First-principles data

| Formula | Space group | Case | Functional | Result |
|---|---|---|---|---|
| (0 1 0) Al1 Au4 surface | Cmmm | 19.5-Å-thick slab | r2SCAN | E_surf 1.01 J m⁻² |
| (0 0 1) C1 Zn1 Zr2 surface | Cmcm | 4.5-Å-thick slab | PBEsol | mean density of states in a window of roughly ±0.2 eV centred on EF 0.726 states/eV per atom |